Calculated properties

Crystal; Method; Length of the new aluminum–iodine bond in the first reaction product [Å]; First-product Mayer bond order for the newly created Al–I bond; Charge on Al in the first product from Hirshfeld population analysis [e]; r(H–C) for the bond formed in the second product [Å]; Mayer bond index for the H-C bond formed in the second product
gas-phase proton-transfer reaction Al(CH3)2I + HI → Al(CH3)I2 + CH4; ωB97X-D3(BJ); 2.44; 1.23; 0.44; 1.10; 1.00